Computed values

| compound | symmetry | case | method | remark | result | lab value |
|---|---|---|---|---|---|---|
| HfZrTiSiO$_8$ | No. 119 | (110) biaxial strain, ε = +1% | GW (G0W0 from PBE) | - | computed energy gap 5.8 eV | - |
| GeBiSbSe$_4$ | No. 119 | - | DFT-PBE | doubtful: it includes the strain energy of another functional's geometry | E$_{form}$ -0.2 eV per atom | - |
| C40 chromium disilicide | - | - | DFT-PBEsol | - | effective mass of electrons 0.80 m_e | electron mass = 7 m_e (C40, density-of-states, approximate) |
| barium zirconium oxide | No. 99 | constrained to the PbZrO$_3$ lattice | DFT-r2SCAN | - | average nearest-neighbour interatomic distance 2.254 Å; average Ba-site bond length (4 nearest neighbors) 2.926 Å | - |
| TiZrGe | No. 63 | (001) biaxial strain, ε = +2.4% | RPBE | - | mean atomic volume 20 Å³ per atom | - |
| RuCoNi | No. 8 | (100) biaxial strain, ε = +2.4% | DFT-PBEsol | - | d$_{max}$ from Ni to its first coordination shell 2.642 Å; out-of-plane strain normal to (100) -2.671 % | - |
| Zr$_2$CN | No. 123 | (001) biaxial strain, ε = +1.2% | DFT-r2SCAN | - | DOS within ~0.2 eV of E$_F$ 0.241 states/eV per atom; average Fermi velocity 8.388 10⁵ m/s | - |
| Na$_6$AsPO$_8$ | No. 195 | 7.5 GPa | DFT-PBEsol | doubtful | m$_h$* (harmonic average over directions) 3.866 m_e | - |